Calculated properties

gaseous Ga(OAc)3, name: tris(acetato)gallium by ωB97M-V//ωB97X-D3(BJ) (remark: not checked against measurements) => vertical ionization energy 10.76 eV, adiabatic ionization energy (the cation is rearranged) 9.54 eV, adiabatic electron affinity (the anion is rearranged) 0.45 eV, anion vertical detachment energy (the anion is rearranged) 3.31 eV